Computed values

* Sn₂Cu₂La [P4/nmm], (100) slab, 6.8 Å slab: PET-MAD-S 1.6 (machine-learned potential) surface energy σ 1.04 J/m²
* CsCl-type RhMn, (110) slab, 16.9 Å slab: PET-OMat-S (machine-learned potential) surface energy σ 1.94 J/m²
* Al₃Pt₂ [P3̄m1], (0001) slab, 5.2 Å slab: GGA-PBE surface energy σ 1.38 J/m²
* ThBaTe₄ [C2/m], (110) slab, 11.4 Å slab: MACE-MPA-0 (machine-learned potential) surface energy σ 0.43 J/m²
* PdLi₂H₄ [I4/mmm], (101) slab, 7.4 Å slab: SCAN (remark: doubtful: it includes the strain energy of another functional's geometry) surface energy σ 0.26 J/m²
* CoNiO₂ [R3̄m], (112̄0) slab, 7.0 Å slab: GGA-PBEsol surface energy σ 1.47 J/m²
* Al₄CoRh₂Ru [P4mm], (110) slab, 4.2 Å slab: GGA-PBEsol surface energy σ 2.45 J/m²
* InNi₂Sb [Pmn2₁], (100) slab, 7.7 Å slab: AM05 (remark: doubtful: it includes the strain energy of another functional's geometry) surface energy σ 1.21 J/m²
* FePd [R-3m], (11-20) surface, 8.0 Å film: GGA-PBEsol surface energy σ 2.03 J/m²
* hexagonal La₂O₃ [P3̄m1], (0001) slab, 18.6 Å slab: r2SCAN+D3(BJ)-ATM surface energy σ 0.94 J/m²
* MoTiN₂ [P3̄m1], (101̄0) slab, 7.4 Å slab: GGA-PBEsol surface energy σ 2.31 J/m²
* NiZrGe₂ [Pmn2₁], (100) slab, 3.9 Å slab: PET-OMat-S (machine-learned potential) surface energy σ 1.14 J/m²
* Ga3Al2As2Sb3 [R3m], (11-20) surface, 8.5 Å film: PET-MAD-S 1.6 (machine-learned potential) surface energy σ 0.62 J/m²
* CuRhCs₄C₄ [P3̄m1], (112̄0) slab, 11.2 Å slab: PET-MAD-S 1.6 (machine-learned potential) surface energy σ 0.24 J/m²
* InAlO₃ [R3c], (112̄0) slab, 10.3 Å slab: GGA-PBEsol surface energy σ 1.40 J/m²
* FeCoNi2 [Pmmm], (110) surface, 8.0 Å film: PET-OMat-S (machine-learned potential) surface energy σ 2.09 J/m²
* Ni, (111) slab, 6.1 Å slab: MACE-MPA-0 (machine-learned potential) surface energy σ 2.38 J/m²; vs measured: Ni (Fm-3m): mean surface energy 1.82 J/m²
* ZnGaInO₄ [R3m], (112̄0) slab, 5.0 Å slab: PBE+D3(BJ) (remark: doubtful: it includes the strain energy of another functional's geometry) surface energy σ 1.36 J/m²
* NaCl-type SnSe, (001) slab, 9.0 Å slab: BLYP (remark: doubtful: it includes the strain energy of another functional's geometry) surface energy σ 0.10 J/m²
* Cd₂Zr [I4/mmm], (110) slab, 8.8 Å slab: PET-OMat-S (machine-learned potential) surface energy σ 1.08 J/m²
* hexagonal NiSb, (101̄0) slab, 13.6 Å slab: GGA-PBEsol surface energy σ 1.01 J/m²
* Sc4InN5 [C2/m], (100) surface, 9.2 Å film: GGA-PBEsol surface energy σ 3.31 J/m²
* NiPdFeMn [Pmm2], (110) slab, 8.5 Å slab: GGA-PBEsol surface energy σ 1.98 J/m²
* geikielite (TiMgO₃), (112̄0) slab, 10.1 Å slab: GGA-PBEsol surface energy σ 1.41 J/m²
* Heusler Rh₂MnGe, (110) slab, 8.5 Å slab: CHGNet 0.3.0 (machine-learned potential) surface energy σ 0.79 J/m²
* alpha-Ga₂O₃ [R3̄c], (0001) slab, 4.5 Å slab: GGA-PBE surface energy σ 1.00 J/m²
* tetragonal Fe2B [I4/mcm], (101) surface, 6.4 Å film: optB86b-vdW (remark: doubtful: it includes the strain energy of another functional's geometry) surface energy σ 3.15 J/m²
* alpha-quartz GeO₂ [P3₁21], (0001) slab, 9.5 Å slab: PBEsol+SOC surface energy σ 0.62 J/m²
* ordered InP₀.₂As₀.₈ [I4̄m2], (100) slab, 4.3 Å slab: r²SCAN (remark: doubtful: it includes the strain energy of another functional's geometry) surface energy σ 0.49 J/m²
* AgCo [P4/nmm], (110) slab, 5.8 Å slab: GGA-PBEsol surface energy σ 1.62 J/m²
* IrGe [Pnma], (010) slab, 3.6 Å slab: WC (remark: doubtful: it includes the strain energy of another functional's geometry) surface energy σ 1.44 J/m²
* LiNaSiH₆ [F4̄3m], (110) slab, 7.5 Å slab: LDA (remark: doubtful: it includes the strain energy of another functional's geometry) surface energy σ 0.48 J/m²